DFT results

Task: estimate the r²SCAN+rVV10 result for a vacuum-separated Hf₀.₅Zr₀.₅O₂ (100) slab containing 2 cation layers and constructed from the monoclinic structure (space group P21/c) (Hf and Zr ordered on alternating planes, unpassivated) (remark: not checked against measurements).
Answer: effective CN in cation plane 1, numbered from the surface inward and averaged over both faces 5.2

Q: What does r²SCAN+rVV10 give for an isolated slab with 6 metal-atom layers built from bulk ferroelectric Pca21 ZrO₂ in the (001) orientation (unpassivated film, in-plane lattice biaxially strained by +3%, c is the polar axis, surface names follow its pre-relaxation polarization) (remark: not checked against measurements; the film left that phase as it relaxed, and what it became depends on the search)?
A: The CN_eff (cation layer 1 from the polarization's positive face) is 5.1, the CN_eff (cation layer 2 from the polarization's positive face) is 6.6, the CN_eff (cation layer 3 from the polarization's positive face) is 6.6, the CN_eff (cation layer 4 from the polarization's positive face) is 6.6, the CN_eff (cation layer 5 from the polarization's positive face) is 6.6 and the CN_eff (cation layer 6 from the polarization's positive face) is 5.1.

Q: What does r²SCAN+rVV10 give for a free-standing (001) film of 2 cation layers cut from tetragonal (P42/nmc) HfO2 (indexed on a 3.6 × 3.6 × 5.2 Å cell, with 2 × (O replaced by 2 F) on each face per 25 Å² cell) (remark: not checked against measurements; the film left that phase as it relaxed, and what it became depends on the search)?
A: The effective CN in cation plane 1, numbered from the surface inward and averaged over both faces is 7.0.